{"formula": "Sc2TcCu intermetallic", "sg": "P4/mmm, no. 123", "xc": "r²SCAN", "intrinsic (phonon-limited) resistivity along the easy transport direction at 300 K [micro-ohm cm]": 10.86, "electrical resistivity anisotropy ratio (max/min)": 2.45, "r2SCAN electron-phonon resistivity at 77 K in the Ziman approximation [micro-ohm cm]": 2.83, "temperature coefficient of resistivity (TCR) due to electron-phonon scattering at 300 K, calculated with r2SCAN [% per K]": 0.362, "electron transport lifetime τ_tr at 300 K (Drude model, r2SCAN) [fs]": 11.9, "Drude plasma frequency calculated with r2SCAN [eV]": 4.78}
{"formula": "Mg2Cu2GeSi", "sg": "P4mm, no. 99", "xc": "r²SCAN", "intrinsic (phonon-limited) resistivity along the easy transport direction at 300 K [micro-ohm cm]": 6.92, "electrical resistivity anisotropy ratio (max/min)": 1.84, "r2SCAN electron-phonon resistivity at 77 K in the Ziman approximation [micro-ohm cm]": 1.10, "temperature coefficient of resistivity (TCR) due to electron-phonon scattering at 300 K, calculated with r2SCAN [% per K]": 0.376, "electron transport lifetime τ_tr at 300 K (Drude model, r2SCAN) [fs]": 16.1, "Drude plasma frequency calculated with r2SCAN [eV]": 6.10}
{"formula": "CrB-type yttrium monosilicide", "xc": "GGA-PBEsol", "intrinsic (phonon-limited) resistivity along the easy transport direction at 300 K [micro-ohm cm]": 11.27, "electrical resistivity anisotropy ratio (max/min)": 5.97, "phonon-limited electrical resistivity at 77 K from the Ziman formula [micro-ohm cm]": 2.60, "phonon-limited (1/ρ)(dρ/dT) at T = 300 K [% per K]": 0.39, "τ_Drude(300 K) [fs]": 15.5, "DFT-PBEsol intraband plasma frequency [eV]": 3.72}
{"formula": "Be2Zn2P3", "sg": "I-4m2", "xc": "GGA-PBEsol", "intrinsic (phonon-limited) resistivity along the easy transport direction at 300 K [micro-ohm cm]": 39.75, "electrical resistivity anisotropy ratio (max/min)": 2.09, "phonon-limited electrical resistivity at 77 K from the Ziman formula [micro-ohm cm]": 9.23, "phonon-limited (1/ρ)(dρ/dT) at T = 300 K [% per K]": 0.37, "τ_Drude(300 K) [fs]": 8.8, "DFT-PBEsol intraband plasma frequency [eV]": 3.40}
{"formula": "titanium technetium silicide TiTcSi4", "sg": "P4/mmm, no. 123", "xc": "r²SCAN", "intrinsic (phonon-limited) resistivity along the easy transport direction at 300 K [micro-ohm cm]": 17.51, "electrical resistivity anisotropy ratio (max/min)": 4.35, "r2SCAN electron-phonon resistivity at 77 K in the Ziman approximation [micro-ohm cm]": 1.67, "temperature coefficient of resistivity (TCR) due to electron-phonon scattering at 300 K, calculated with r2SCAN [% per K]": 0.426, "electron transport lifetime τ_tr at 300 K (Drude model, r2SCAN) [fs]": 14.2, "Drude plasma frequency calculated with r2SCAN [eV]": 3.82}
{"formula": "Ti2CN", "sg": "R-3m", "xc": "GGA-PBEsol", "intrinsic (phonon-limited) resistivity along the easy transport direction at 300 K [micro-ohm cm]": 11.74, "electrical resistivity anisotropy ratio (max/min)": 1.02, "phonon-limited electrical resistivity at 77 K from the Ziman formula [micro-ohm cm]": 0.48, "phonon-limited (1/ρ)(dρ/dT) at T = 300 K [% per K]": 0.508, "τ_Drude(300 K) [fs]": 10.5, "DFT-PBEsol intraband plasma frequency [eV]": 6.28}
{"formula": "Ti4Tc2C5", "sg": "P-3m1", "xc": "r²SCAN", "intrinsic (phonon-limited) resistivity along the easy transport direction at 300 K [micro-ohm cm]": 60.21, "electrical resistivity anisotropy ratio (max/min)": 1.46, "r2SCAN electron-phonon resistivity at 77 K in the Ziman approximation [micro-ohm cm]": 8.31, "temperature coefficient of resistivity (TCR) due to electron-phonon scattering at 300 K, calculated with r2SCAN [% per K]": 0.395, "electron transport lifetime τ_tr at 300 K (Drude model, r2SCAN) [fs]": 7.8, "Drude plasma frequency calculated with r2SCAN [eV]": 3.06}
{"formula": "molybdenum aluminum silicide MoAlSi", "sg": "Fdd2, no. 43", "xc": "GGA-PBEsol", "intrinsic (phonon-limited) resistivity along the easy transport direction at 300 K [micro-ohm cm]": 26.37, "electrical resistivity anisotropy ratio (max/min)": 1.53, "phonon-limited electrical resistivity at 77 K from the Ziman formula [micro-ohm cm]": 3.16, "phonon-limited (1/ρ)(dρ/dT) at T = 300 K [% per K]": 0.40, "τ_Drude(300 K) [fs]": 13.8, "DFT-PBEsol intraband plasma frequency [eV]": 3.36}
{"formula": "KTi2CO2", "sg": "P-3m1, no. 164", "xc": "r²SCAN", "intrinsic (phonon-limited) resistivity along the easy transport direction at 300 K [micro-ohm cm]": 23.18, "electrical resistivity anisotropy ratio (max/min)": 87.60, "r2SCAN electron-phonon resistivity at 77 K in the Ziman approximation [micro-ohm cm]": 1.87, "temperature coefficient of resistivity (TCR) due to electron-phonon scattering at 300 K, calculated with r2SCAN [% per K]": 0.464, "electron transport lifetime τ_tr at 300 K (Drude model, r2SCAN) [fs]": 10.1, "Drude plasma frequency calculated with r2SCAN [eV]": 3.74}
{"formula": "YbCdPb intermetallic", "sg": "P63mc, no. 186", "xc": "r²SCAN", "intrinsic (phonon-limited) resistivity along the easy transport direction at 300 K [micro-ohm cm]": 28.67, "electrical resistivity anisotropy ratio (max/min)": 2.46, "r2SCAN electron-phonon resistivity at 77 K in the Ziman approximation [micro-ohm cm]": 8.17, "temperature coefficient of resistivity (TCR) due to electron-phonon scattering at 300 K, calculated with r2SCAN [% per K]": 0.339, "electron transport lifetime τ_tr at 300 K (Drude model, r2SCAN) [fs]": 27.2, "Drude plasma frequency calculated with r2SCAN [eV]": 2.24}
{"formula": "TiP-type zirconium monophosphide", "xc": "GGA-PBEsol", "intrinsic (phonon-limited) resistivity along the easy transport direction at 300 K [micro-ohm cm]": 21.79, "electrical resistivity anisotropy ratio (max/min)": 1.55, "phonon-limited electrical resistivity at 77 K from the Ziman formula [micro-ohm cm]": 2.73, "phonon-limited (1/ρ)(dρ/dT) at T = 300 K [% per K]": 0.39, "τ_Drude(300 K) [fs]": 20.4, "DFT-PBEsol intraband plasma frequency [eV]": 3.12}
{"formula": "L12 ScIn3", "xc": "GGA-PBEsol", "intrinsic (phonon-limited) resistivity along the easy transport direction at 300 K [micro-ohm cm]": 14.40, "electrical resistivity anisotropy ratio (max/min)": 1.00, "resistivity of a square wire of width 8 nm at 300 K [micro-ohm cm]": 29.4}
{"formula": "titanium molybdenum boride TiMoB4", "sg": "P6/mmm, no. 191", "xc": "GGA-PBEsol", "intrinsic (phonon-limited) resistivity along the easy transport direction at 300 K [micro-ohm cm]": 13.46, "electrical resistivity anisotropy ratio (max/min)": 1.43, "phonon-limited electrical resistivity at 77 K from the Ziman formula [micro-ohm cm]": 1.46, "phonon-limited (1/ρ)(dρ/dT) at T = 300 K [% per K]": 0.44, "τ_Drude(300 K) [fs]": 8.1, "DFT-PBEsol intraband plasma frequency [eV]": 6.37}
{"formula": "Pt2GaAl2", "sg": "P-3m1", "xc": "r²SCAN", "intrinsic (phonon-limited) resistivity along the easy transport direction at 300 K [micro-ohm cm]": 6.21, "electrical resistivity anisotropy ratio (max/min)": 2.24, "r2SCAN electron-phonon resistivity at 77 K in the Ziman approximation [micro-ohm cm]": 1.23, "temperature coefficient of resistivity (TCR) due to electron-phonon scattering at 300 K, calculated with r2SCAN [% per K]": 0.368, "electron transport lifetime τ_tr at 300 K (Drude model, r2SCAN) [fs]": 20.5, "Drude plasma frequency calculated with r2SCAN [eV]": 5.60}
{"formula": "KPdPb intermetallic", "sg": "P21/m, no. 11", "xc": "r²SCAN", "intrinsic (phonon-limited) resistivity along the easy transport direction at 300 K [micro-ohm cm]": 31.65, "electrical resistivity anisotropy ratio (max/min)": 58.95, "r2SCAN electron-phonon resistivity at 77 K in the Ziman approximation [micro-ohm cm]": 15.36, "temperature coefficient of resistivity (TCR) due to electron-phonon scattering at 300 K, calculated with r2SCAN [% per K]": 0.337, "electron transport lifetime τ_tr at 300 K (Drude model, r2SCAN) [fs]": 7.9, "Drude plasma frequency calculated with r2SCAN [eV]": 3.11}
{"formula": "nickel cadmium indium sulfide Ni3CdInS2", "sg": "R-3m, no. 166", "xc": "GGA-PBEsol", "intrinsic (phonon-limited) resistivity along the easy transport direction at 300 K [micro-ohm cm]": 15.09, "electrical resistivity anisotropy ratio (max/min)": 2.04, "phonon-limited electrical resistivity at 77 K from the Ziman formula [micro-ohm cm]": 2.74, "phonon-limited (1/ρ)(dρ/dT) at T = 300 K [% per K]": 0.38, "τ_Drude(300 K) [fs]": 21.2, "DFT-PBEsol intraband plasma frequency [eV]": 3.56}
{"formula": "β-zirconium monosilicide", "sg": "Cmcm, no. 63", "xc": "GGA-PBEsol", "intrinsic (phonon-limited) resistivity along the easy transport direction at 300 K [micro-ohm cm]": 10.87, "electrical resistivity anisotropy ratio (max/min)": 1.24, "resistivity of a square wire of width 8 nm at 300 K [micro-ohm cm]": 33.2}
{"formula": "hafnium zirconium antimonide HfZr3Sb2", "sg": "P-4m2, no. 115", "xc": "GGA-PBEsol", "intrinsic (phonon-limited) resistivity along the easy transport direction at 300 K [micro-ohm cm]": 23.00, "electrical resistivity anisotropy ratio (max/min)": 3.48, "phonon-limited electrical resistivity at 77 K from the Ziman formula [micro-ohm cm]": 5.52, "phonon-limited (1/ρ)(dρ/dT) at T = 300 K [% per K]": 0.353, "τ_Drude(300 K) [fs]": 11.7, "DFT-PBEsol intraband plasma frequency [eV]": 3.72}
{"formula": "hafnium tin carbide MAX phase", "sg": "P63/mmc, no. 194", "xc": "GGA-PBEsol", "intrinsic (phonon-limited) resistivity along the easy transport direction at 300 K [micro-ohm cm]": 12.48, "electrical resistivity anisotropy ratio (max/min)": 1.82, "phonon-limited electrical resistivity at 77 K from the Ziman formula [micro-ohm cm]": 2.34, "phonon-limited (1/ρ)(dρ/dT) at T = 300 K [% per K]": 0.381, "τ_Drude(300 K) [fs]": 12.9, "DFT-PBEsol intraband plasma frequency [eV]": 5.08}
{"formula": "CaPb intermetallic", "sg": "P4/mmm, no. 123", "xc": "GGA-PBEsol", "intrinsic (phonon-limited) resistivity along the easy transport direction at 300 K [micro-ohm cm]": 12.20, "electrical resistivity anisotropy ratio (max/min)": 3.18, "phonon-limited electrical resistivity at 77 K from the Ziman formula [micro-ohm cm]": 3.59, "phonon-limited (1/ρ)(dρ/dT) at T = 300 K [% per K]": 0.34, "τ_Drude(300 K) [fs]": 7.9, "DFT-PBEsol intraband plasma frequency [eV]": 6.26}
{"formula": "calcium lanthanum silicide CaLa3Si4", "sg": "Amm2, no. 38", "xc": "GGA-PBEsol", "intrinsic (phonon-limited) resistivity along the easy transport direction at 300 K [micro-ohm cm]": 73.67, "electrical resistivity anisotropy ratio (max/min)": 1.19, "phonon-limited electrical resistivity at 77 K from the Ziman formula [micro-ohm cm]": 11.58, "phonon-limited (1/ρ)(dρ/dT) at T = 300 K [% per K]": 0.37, "τ_Drude(300 K) [fs]": 10.2, "DFT-PBEsol intraband plasma frequency [eV]": 2.48}
{"formula": "Hf2CP", "sg": "P63/mmc, no. 194", "xc": "GGA-PBEsol", "intrinsic (phonon-limited) resistivity along the easy transport direction at 300 K [micro-ohm cm]": 20.06, "electrical resistivity anisotropy ratio (max/min)": 3.23, "phonon-limited electrical resistivity at 77 K from the Ziman formula [micro-ohm cm]": 2.94, "phonon-limited (1/ρ)(dρ/dT) at T = 300 K [% per K]": 0.42, "τ_Drude(300 K) [fs]": 9.2, "DFT-PBEsol intraband plasma frequency [eV]": 4.51}
{"formula": "Heusler Rh2MnSn", "sg": "Fm-3m, no. 225", "xc": "GGA-PBEsol", "intrinsic (phonon-limited) resistivity along the easy transport direction at 300 K [micro-ohm cm]": 14.16, "mean spin polarisation of the phonon-limited current [%]": 50, "magnitude of the average transport spin polarization (electron–phonon scattering only) [%]": 50, "largest phonon-limited transport spin polarisation along any direction [%]": 50}
{"formula": "Hf2WTc2Os intermetallic", "sg": "P4/mmm, no. 123", "xc": "GGA-PBEsol", "intrinsic (phonon-limited) resistivity along the easy transport direction at 300 K [micro-ohm cm]": 5.48, "electrical resistivity anisotropy ratio (max/min)": 1.28, "phonon-limited electrical resistivity at 77 K from the Ziman formula [micro-ohm cm]": 0.84, "phonon-limited (1/ρ)(dρ/dT) at T = 300 K [% per K]": 0.367, "τ_Drude(300 K) [fs]": 36.1, "DFT-PBEsol intraband plasma frequency [eV]": 4.79}